First-principles data

Task: estimate the rev-vdW-DF2 result for the elementary step Ti(NH$_2$)F$_4$* → TiF$_4$* + NH$_2$* on TiN(100) with mixed N/Ti termination.
Answer: length of the breaking Ti-N bond in the transition state 3.01 Å, rigid-slab imaginary frequency at the first-order saddle point, given as a positive number 169 cm^-1, transition-state net Bader charge of the adsorbate -1.21 e and ZPE correction to the forward barrier -0.02 eV